r²SCAN+rVV10 gives a single Ir adatom at an A-type step on Ir(111) with Zn in every other edge site (remark: this method missed its lab check on metal adatoms; the adatom is metastable, as it's lower once it enters or rearranges the surface; the added element's arrangement is assumed) an E_ads(step foot) relative to the gas-phase atom (negative = exothermic) of -6.982 eV.
r²SCAN+rVV10 gives stepped Mo(110) with a single Mo adatom and a close-packed step having Sb at every second edge position (remark: this method missed its lab check on metal adatoms; the adatom is metastable, as it's lower once it enters or rearranges the surface; the slab's magnetism may be an artefact; the added element's arrangement is assumed) an E_ads(step foot) relative to the gas-phase atom (negative = exothermic) of -5.059 eV.
PBEsol gives Os/Os(0001), single adatom at an A-type step (remark: the same calculation in r2SCAN+rVV10 missed its lab check on metal adatoms) an E_ads(step foot) relative to the gas-phase atom (negative = exothermic) of -9.072 eV.
PBEsol predicts that a single Cu adatom at a B step (with a triangular microfacet), with Mg in every second site of its edge, of Cu(111) (remark: the same calculation in r2SCAN+rVV10 missed its lab check on metal adatoms; the adatom is metastable, as it's lower once it enters or rearranges the surface; the added element's arrangement is assumed) has an E_ads(step foot) relative to the gas-phase atom (negative = exothermic) of -3.709 eV.